Computed values

Task: estimate the MS1 result for a neutral vacant Ag site (14-fold site) in monoclinic SrAg₈Ga₄ (C2/m, No. 12) (26-atom cell).
Answer: electronic density of states near the Fermi level (within about 0.4 eV) 0.308 states/eV per atom

Q: What does r2SCAN+D3(BJ) give for neutral antisite Te on the S sublattice (site 5 of 5) in trigonal Nb₂W₂S₅Te₃ (P3m1, No. 156) (36-atom cell)?
A: The electronic density of states near the Fermi level (within about 0.4 eV) is 0.435 states/eV per atom.

Task: estimate the LDA result for tetragonal ScRuAl₅ (P4/mmm, No. 123).
Answer: electronic density of states near the Fermi level (within about 0.4 eV) 0.376 states/eV per atom

Task: estimate the rev-vdW-DF2 result for tetragonal Y₂Pd₅Ag (I4/mmm, No. 139).
Answer: electronic density of states near the Fermi level (within about 0.4 eV) 0.186 states/eV per atom

Q: What does r²SCAN give for Fe substituting for Ni in Co2NiAg (P4/mmm) (1 in 8)?
A: The electronic density of states near the Fermi level (within about 0.4 eV) is 0.874 states/eV per atom, the spin polarization around the Fermi energy is -67.80 %, the total spin magnetic moment of the cell is 38.74 μB and the maximum atom-resolved spin moment is 3.123 μB.

Q: What does HSE06+D3(BJ) give for NbWS2Se2 (C2/m)?
A: The electronic density of states near the Fermi level (within about 0.4 eV) is 0.342 states/eV per atom.

Q: What does r2SCAN+rVV10 give for a neutral H interstitial in Ni3Cu4 (I4/mmm) (35-atom cell)?
A: The electronic density of states near the Fermi level (within about 0.4 eV) is 0.754 states/eV per atom, the spin polarization around the Fermi energy is -36.98 %, the total spin magnetic moment of the cell is 5.911 μB and the maximum atom-resolved spin moment is 0.678 μB.

Task: estimate the PBEsol result for In substituting for Si in Sc4Ga3Si (Pmm2) (1 in 4).
Answer: electronic density of states near the Fermi level (within about 0.4 eV) 0.765 states/eV per atom

Q: What does optB88-vdW give for orthorhombic Ti₃NTe (Cmcm, No. 63)?
A: The electronic density of states near the Fermi level (within about 0.4 eV) is 0.723 states/eV per atom.

Task: estimate the optB88-vdW result for Ge at the C position in Nb₂AlC MAX phase (P6₃/mmc, No. 194) (1 in 8).
Answer: electronic density of states near the Fermi level (within about 0.4 eV) 0.417 states/eV per atom

Q: What does HSE06 give for neutral antisite Ti on the Mo sublattice in tetragonal Ti₂MoBi (P4/mmm, No. 123) (32-atom cell)?
A: The electronic density of states near the Fermi level (within about 0.4 eV) is 0.546 states/eV per atom.

Task: estimate the LDA result for Hg at the Al position (11-fold site) in delta-Al₃Ni₂ (1 in 18).
Answer: electronic density of states near the Fermi level (within about 0.4 eV) 0.312 states/eV per atom